DFT results

Within HSE06 ΔSCF on r2SCAN+rVV10 geometries, a C atom (bonded to F and 2 C, and to N of the surface) of intact adsorbed hexafluorobutadiene on adsorbate-free β-Si$_{3}$N$_{4}$(0001) (adsorbed at a surface density of 0.67 × 10¹⁴ per cm²) (remark: not checked against measurements; the surface is metastable, as it has a lower form; at best metastable, as a reacted form is lower) is found to have a C 1s core-level shift (CLS) vs. C bonded to 2 C and F in gas-phase C$_{4}$F$_{6}$ of 0.75 eV.

Within HSE06 ΔSCF on r2SCAN+rVV10 geometries, a C atom (bonded to H and 2 C; one of 5 alike) of intact adsorbed aniline on hydroxyl-covered α-Al$_{2}$O$_{3}$(0001) bearing 5.1 bridging and 5.1 terminal OH per nm² (adsorbed at a surface density of 0.73 × 10¹⁴ per cm²) (remark: not checked against measurements; at best metastable, as a reacted form is lower; a bond of the surface opens) is found to have a C 1s core-level shift (CLS) vs. C bonded to H and 2 C in gas-phase aniline, averaged over 5 such atoms of 1.36 eV.

Within HSE06 ΔSCF on r2SCAN+rVV10 geometries, a C atom (in C7H6O; bonded to H and 2 C; one of 5 alike) of reacted benzaldehyde (inserted into a surface Si-O bond) on dried a-SiO$_{2}$ slab with a free OH coverage of 1.4 nm⁻² and strained Si exposed at the surface (adsorbed at a surface density of 0.69 × 10¹⁴ per cm²) (remark: not checked against measurements; one small patch, and a learned potential made the glass; the surface is metastable, as it has a lower form; other products may be lower) is found to have a core-level C 1s binding-energy shift (relative to C bonded to H and 2 C in gaseous benzaldehyde, a mean over 5 such atoms) of -0.97 eV.

A C atom (bonded to 1 C at 1.65 Å and 3 Si at 1.92 to 1.94 Å; bonded to the added C; 3.8 Å into the 4H-SiC from the interface) at C on Si's site (charge 0; 3.7 Å into the 4H-SiC from the interface) in a stack of model of the nitrided SiO$_{2}$–4H-SiC(11$\bar{2}$0) interface was studied in PBEsol ΔSCF on HSE06 geometries (remark: atoms' shifts narrowly missed their lab check; one small model of the interface), where its C 1s core-level shift relative to the same atom in the defect-free structure equals 0.63 eV, its initial-state part of the defect-induced C 1s BE shift (same atom, with vs. without the defect) equals 0.73 eV and its final-state (screening) contribution to the C 1s binding energy shift relative to the same atom in the defect-free structure equals -0.10 eV.